{"formula": "fluorine incorporated in place of oxygen in an amorphous Ga-Zn-O network (Ga-to-Zn ratio of 5 to 1)", "case": "on a threefold-coordinated O site with Ga (1.81, 1.84 Å) and Zn (2.08 Å) neighbors in the pristine host", "xc": "DD-PBE0", "remark": "a learned potential made the glass; not checked against measurements; one site in one model", "reaction energy of filling the O vacancy (negative if favourable) (from ½F2, charge 0 when empty and +1 when filled, Fermi level at the conduction band minimum) [eV]": -2.81, "reaction energy of filling the O vacancy (negative if favourable) (from ½F2, charge +2 when empty and +1 when filled, Fermi level at the conduction band minimum) [eV]": -5.13}
{"formula": "orthorhombic (Pca2_1) Hf0.5Zr0.5O2(001) ferroelectric capacitor with Ti-terminated TiN(111) electrodes at zero bias", "case": "8 cation planes thick, ordered alloy, rock-salt TiN strained to fit the film, abrupt single-domain model, polarization counted from cubic fluorite, with 1/6 O removed for each outermost cation at its top interface, at the top electrode", "xc": "r2SCAN+rVV10", "remark": "this method missed its lab check; a band edge is near the Fermi level in r2SCAN+rVV10, so carriers may spill into the film; includes any change in the interface's bonding", "change in the electron barrier on polarization switching (pointing away from the electrode minus toward it) [eV]": 0.53, "change in the electron barrier on polarization switching (pointing away from the electrode minus toward it, scaled to a thick film) [eV]": 0.60, "effective screening length [Å]": 0.049}
{"formula": "wurtzite GaN", "sg": "P63mc", "case": "P on Ga's site, charge +2, no free-carrier scattering, averaged over directions", "xc": "HSE06 (partly with r2SCAN force constants) + T-matrix and Boltzmann transport", "remark": "the same calculation in r2SCAN missed its lab check on dopants that give free carriers; the defect's scattering is probably a little low", "threshold defect concentration (lowering the lattice thermal conductivity at 300 K by 10%) [cm⁻³]": 9.8e+18, "threshold defect concentration (lowering the lattice thermal conductivity at 300 K by 50%) [cm⁻³]": 2.4e+20}
{"formula": "rearranged amorphous Si3N4 with NH2 and NH groups", "case": "one impact of a neutral 15 eV Ar atom, incident along the normal, aimed at a point 0.1 Å from the middle of the widest gap between the top atoms, on a line that passes 1.87 Å from H 2.1 Å below the top and 0.54 Å from N 3.1 Å below the top, slab at 0 K, depths below the host's highest atom, negative above it", "xc": "r2SCAN molecular dynamics", "remark": "the total energy wasn't well conserved; one trajectory, not a mean; a learned potential made the glass", "kinetic energy of the projectile (at 63.9 fs) [eV]": 1.05, "kinetic energy of the projectile (at 91.5 fs) [eV]": 1.00, "kinetic energy of the projectile (at 172.5 fs) [eV]": 2.71, "kinetic energy of the projectile (at 222 fs) [eV]": 2.86, "kinetic energy of the projectile (at 272.6 fs) [eV]": 2.82, "kinetic energy of the projectile (at 337.5 fs) [eV]": 2.93}
{"formula": "single Zn adatom on bare α-quartz SiO2(0001), closed by siloxane bridges", "xc": "transition-state theory on PBEsol", "remark": "the same calculation in r2SCAN+rVV10 missed its lab check on barriers; the prefactor is assumed, and may be tenfold off; only a scale, as the barrier is under 3 kT", "rate per path of hopping in the easiest direction (25 °C) [s⁻¹]": 5.5e+12, "rate per path of hopping in the easiest direction (100 °C) [s⁻¹]": 7.1e+12, "rate per path of hopping in the easiest direction (250 °C) [s⁻¹]": 1e+13, "rate per path of hopping in the easiest direction (400 °C) [s⁻¹]": 1.3e+13}
{"formula": "amorphous Ga2O3", "case": "O atom (bonded to 3 Ga; 3.19 Å from the defect) at interstitial H (charge +1; as a hydroxyl; nearest metals Ga at 2.4 Å, Ga at 2.5 Å, Ga at 3.0 Å, Ga at 3.3 Å and Ga at 3.4 Å)", "xc": "r2SCAN", "remark": "not checked against measurements; a learned potential made the glass; without the cell's charged background, about 0.2 eV higher per unit of positive charge; with the core hole its sign may differ", "initial-state O 1s binding-energy shift (relative to its element's mean in the defect-free film) [eV]": 0.49, "initial-state O 1s binding-energy shift (relative to the same atom without the defect) [eV]": 0.25}
{"formula": "H-covered 4H-SiC(000-1) with bilayer steps, apart from the reacting sites", "case": "reaction PH2* → PH* + H* (decomposition of an adsorbed fragment; the group's H moves to a surface Si atom that is two bonds from its site) at two neighbouring atoms of a step's edge (Si-PH2 and bare Si), in-plane supercell area 2.62 nm²", "xc": "transition-state theory on HSE06-D3(BJ)//r2SCAN+rVV10", "remark": "r2SCAN+rVV10 missed its lab check on barriers", "log10 of the rate constant of crossing the barrier in s⁻¹ (1100 °C)": 11.6, "log10 of the rate constant of crossing the barrier in s⁻¹ (1350 °C)": 11.8, "log10 of the rate constant of crossing the barrier in s⁻¹ (1600 °C)": 12.0}
{"formula": "hydroxylated m-ZrO2(-111) slab carrying 4.5 bridging OH per nm²", "case": "reaction O-H* + Hf(NMe2)4 → O-Hf(NMe2)3* + HNMe2 (Hf(NMe2)4 = tetrakis(dimethylamido)hafnium) at a full inhibitor layer of bis(dimethylamino)dimethylsilane (bound by SiMe2(NMe2)2 + H* → SiC4H12N* + C2H7N; 2.3 per nm²), in-plane cell area 1.33 nm²", "xc": "HSE06-D3(BJ)//r2SCAN+rVV10", "remark": "not checked against measurements; from a constrained structure, not a true saddle; the reference layer relaxed to a lower form", "transition-state energy (relative to the separated reactants) [eV]": 4.72, "activation barrier (from the adsorbed state) [eV]": 5.36, "shift of the transition-state energy by the inhibitor (inhibited less uninhibited surface, each at its best site) [eV]": 7.42}
{"formula": "molecule of O2 occupying an interstice of a low-density amorphous InGaZnO4 network (mass density 5.24 g/cm³)", "xc": "HISS", "remark": "a learned potential made the glass; not checked against measurements, and a related check on crystals missed", "standard deviation over sites beside voids of the transition level (0/-2) [eV]": 0.20, "standard deviation over sites beside voids of the transition level (0/-1) [eV]": 0.26, "standard deviation over sites beside voids of the transition level (-1/-2) [eV]": 0.35}
{"formula": "amorphous Si2N2O slab bearing NH2 (1.7 nm⁻²), OH (3.4 nm⁻²) and NH (3.4 nm⁻²)", "case": "reaction O-H* + HfCl4 → O-HfCl3* + HCl, in-plane cell area 1.18 nm²", "xc": "HSE06-D3(BJ)//r2SCAN+rVV10", "remark": "not checked against measurements; its edge-sharing tetrahedra may be unusually reactive; one patch of a glass that a learned potential made; the slab has a lower form", "reaction energy (from the separated reactants to the separated products) [eV]": -0.54}
{"formula": "bare Mo(110)", "case": "reaction Hhfac → hfac* + H* (by O-H scission; Hhfac = hexafluoroacetylacetone (enol)), 1.12 nm² cell", "xc": "RPBE//r2SCAN+rVV10", "remark": "r2SCAN+rVV10 missed its lab check on barriers; a lower path may exist", "activation barrier (from the adsorbed state) [eV]": 0.82, "transition-state energy (relative to the separated reactants) [eV]": -0.23}
{"formula": "surface dissociation step NH3* + * → NH2* + H* on Al/Ni-terminated NiAl(110)", "xc": "r2SCAN+rVV10//rev-vdW-DF2", "remark": "the same calculation in rev-vdW-DF2 missed its lab check", "activation barrier from the adsorbed reactant [eV]": 1.20, "energy of the transition state relative to the gas-phase reactant [eV]": 0.22}